Crystal	Symmetry	System	Theory	Remark	Result
GaAs (gallium(III) arsenide)	F-43m, cubic	ordered alloy with beryllium at a site fraction x = 1/8 on the gallium sublattice, charge-neutral Ga7BeAs8 cell with F-43m symmetry, under [111] uniaxial tensile stress, remaining stresses zero	RPBE	not checked against measurements; earlier instabilities weren't tested	ideal tensile strength (first peak of the true stress) 9.32 GPa; engineering tensile strain at the peak stress 12.5 %; change in the ideal tensile strength from the pure host's -2.6 %
one calcium atom on free-standing monolayer 1H-MoS2 with one molybdenum vacancy	-	-	r2SCAN+rVV10	not checked against measurements; assumes that the spin changes freely; leaving the opening costs more	barrier to pass through the sheet from its deepest site 1.73 eV
cubic ordered Si0.5Ge0.5	F-43m, cubic	primary knock-on silicon atom, PKA bonded to 4 Ge, 144-atom supercell, T = 0 K, recoil about 3° off [-1-1-1] and 68° from the direction to a bonded neighbor, impact parameter 2.1 Å with the Ge atom 4.1 Å ahead, single trajectory at a PKA energy of 9.95 eV	PBEsol on r2SCAN geometries	not checked against measurements	potential energy over the perfect crystal's (at the trajectory's highest frame) 6.83 eV
diamond cubic silicon	-	point defect N_Si, charge 0, spin 1/2, about C3v symmetry, nucleus: Si with 4 Si at 2.35 Å, 3.73 Å from the atom with the most spin, mean of 3 alike	r2SCAN on HSE06 geometries	-	net spin on the atom (in its Voronoi cell) 0.034 electrons
bare W(110)	-	HfCl4 adsorbed on a full inhibitor layer of pentanenitrile (bound by BuCN → C5H8N* + ½ H2; 2.7 per nm²), 1.48 nm² cell	r2SCAN+rVV10	not checked against measurements; it binds more strongly between the inhibitors	molecular adsorption energy (negative if bound) -0.53 eV
amorphous In-Ga-Zn-O (In:Ga:Zn = 1:1:4)	-	O atom (bonded to 1 Ga and 3 Zn; 2.92 Å from the defect) at an O vacancy holding one H (charge -1; as H on metal; the missing O was bonded to 1 Ga and 2 Zn; nearest metals Zn at 1.6 Å, Zn at 1.7 Å, Zn at 2.1 Å, Zn at 2.2 Å and Zn at 3.3 Å)	LAK on r2SCAN geometries	such values missed their lab check; a learned potential made the glass; it may ionize in a larger cell; metals trap two of the electrons, and in HSE06 such forms are almost never as stable as charge +1; includes a lasting rearrangement of the glass	quadrupole coupling C_Q of ¹⁷O -2.45 MHz
α-cristobalite SiO2(101) surface with a single-silanol density of 4.9 nm⁻²	-	reaction O-H* + Ni(acac)2 → O-Ni(acac)* + Hacac (first ligand exchange), slab model with a 1.63 nm² lateral cell	r2SCAN+rVV10	this method missed its lab check on barriers; a spin crossing wasn't calculated	overall barrier (largest rise from any state to a later one, desorption included) 1.52 eV
aqueous-phase oxidation of SiHF2-SiH3 (a model cluster for silicon) by HO2⁻ at the Si-Si bond	-	reactants plus 3 explicit H2O, etchant conc. 1 M, multistep oxidative route	LC-ωPBE-D3(BJ)/SMD//B3LYP-D4	this method missed its lab check; the change with temperature is unreliable; another path, with a much lower barrier, may be taken instead	log10 of the Eyring rate per bond in s⁻¹ (80 °C, 1 mol/L of etchant) 5.1
monoclinic P21/c HfO2 doped with 12.5% Ti on the cation sites	-	coherent with the (111) plane of the polar phase at 0% biaxial strain, in its own most stable orientation, one SQS supercell (Hf28Ti4O64)	GGA-PBEsol	not checked against measurements	shortest edge of the pseudocubic cell 5.016 Å; middle edge of the pseudocubic cell 5.121 Å; longest edge of the pseudocubic cell 5.366 Å
rubidium–rhenium neutral-atom pair in isolation	-	zero of energy at infinitely separated atoms, lowest electronic state obtained	scalar-relativistic Hartree-Fock	not checked against measurements; lacks spin-orbit coupling, which matters here	interaction energy (1.8 Å apart) 12.23 eV; interaction energy (2 Å apart) 7.141 eV; interaction energy (2.2 Å apart) 4.640 eV; interaction energy (2.4 Å apart) 3.245 eV; interaction energy (2.6 Å apart) 2.225 eV; interaction energy (2.8 Å apart) 1.491 eV
antipolar orthorhombic (Pbca) Hf0.5Zr0.5O2 with La on 6.25% of the cation sites, Ti on 3.12% of the cation sites and compensating vacancies on 1.56% of the O sites	-	stress-free, one quasi-random Zr15Hf14La2TiO63 cell	r2SCAN+rVV10	-	effective coordination number of La 6.6; mean bond length of La 2.389 Å; effective coordination number of Hf 6.7; mean bond length of Hf 2.129 Å; effective coordination number of Zr 6.7; mean bond length of Zr 2.148 Å
antisite Al (Ru site, 1.3 Å deep) in Al-terminated RuAl(100)	-	-	rev-vdW-DF2	-	height of Al above the clean surface's top atoms -1.53 Å; displacement of Al from the lattice site 0.27 Å; distance from Al to the nearest Al 2.63 Å; distance from Al to the nearest Ru 2.64 Å; Bader charge of Al 1.03 e; largest displacement of a host atom 0.16 Å
the reaction MoCl4* + SiH3* → MoCl3* + SiH3Cl* on Si-terminated tetragonal MoSi2(112)	-	-	r2SCAN+rVV10//rev-vdW-DF2	this method puts whole depositions too far uphill	reaction energy (each species adsorbed separately) -0.85 eV
gas-phase dissociation W(vinyl)F5 → WF5 + C2H3	-	-	ωB97M-V//ωB97X-D3(BJ)	not checked against measurements	bond dissociation energy at 0 K 2.29 eV
wurtzite GaN	P63mc	S on N's site next to interstitial N, charge 0, Cs symmetry, atom: the defect's S, with 1 N and 3 Ga as neighbours	r²SCAN	-	on-site force constant (stiffest axis, with all other atoms held) 38.3 eV/Å²; on-site force constant (middle axis, with all other atoms held) 29.2 eV/Å²; on-site force constant (softest axis, with all other atoms held) 2.49 eV/Å²
gas-phase dissociative ionization e⁻ + ZnCl2(NCMe) → ZnCl(NCMe)⁺ + Cl + 2 e⁻	-	NCMe: acetonitrile	ωB97M-V//ωB97X-D3(BJ)	not checked against measurements	thermochemical threshold energy at 0 K 10.38 eV
gaseous IrF2(NH2)⁺	-	doublet, cation of: amidodifluoroiridium	r2SCAN-D4//ωB97X-D3(BJ)	-	electronic energy of the quartet relative to the doublet 0.60 eV
Ag adatom on free-standing graphene with a divacancy having 4 edge C atoms substituted by O	-	-	RPBE on r2SCAN+rVV10 geometries	not checked against measurements	barrier to pass through the sheet from where it lands 2.27 eV
a-HfO2 (6.7 OH/nm²)	-	reaction O-H* + HfCl4 → O-HfCl3* + HCl at a full inhibitor layer of butylamine (bound by BuNH2 + OH* → C4H10N* + H2O; 4.2 per nm²), 1.19 nm² of surface per supercell	rev-vdW-DF2//r2SCAN+rVV10	not checked against measurements; one patch of a glass that a learned potential made	reaction energy (from the separated reactants to the separated products) -0.18 eV
hexagonal SnAgLu	P63mc, hexagonal	relaxed using the r2SCAN functional	r2SCAN with spin–orbit coupling	-	product ρλ of resistivity and mean free path (constant mean free path, along a) 50.7 ×10⁻¹⁶ Ω m²; product ρλ of resistivity and mean free path (constant mean free path, along c) 114 ×10⁻¹⁶ Ω m²; product ρλ of resistivity and mean free path (constant mean free path, from the conductivity's mean over directions) 62.2 ×10⁻¹⁶ Ω m²
gaseous BHEt2	-	name: diethylborane	B2GP-PLYP-D3(BJ)//ωB97X-D3(BJ)	-	vertical ionization energy 10.47 eV; adiabatic ionization energy 9.54 eV
MoCl5/NiSi(010) adsorption system, bare substrate, Pnma axes with b < a and b < c	-	molecular adsorbate, areal density 0.89 nm⁻²	r2SCAN+rVV10	partly dissociated, with a bond stretched by over 18%; the thin slab distorts; the surface is metastable, as it has a lower form; at best metastable, as a reacted form is lower in r2SCAN+rVV10	deformation energy of the surface 0.39 eV; deformation energy of the adsorbate 3.40 eV; interaction energy of the deformed adsorbate and surface -8.37 eV; nonlocal dispersion term of the adsorption energy -0.75 eV; zero-point energy change on adsorption 0.02 eV; highest harmonic wavenumber of the adsorbate 394 cm-1
gas-phase dissociation AlCl2(OEt)⁻ → AlCl(OEt) + Cl⁻	-	-	ωB97M-V//ωB97X-D3(BJ)	not checked against measurements	dissociation energy at 0 K 2.34 eV
SiH3SiHCl + H⁻ channel of DEA to gaseous Si2H5Cl	-	parent molecule: chlorodisilane	B2GP-PLYP-D3(BJ)//ωB97X-D3(BJ)	not checked against measurements	thermochemical threshold energy at 0 K 3.16 eV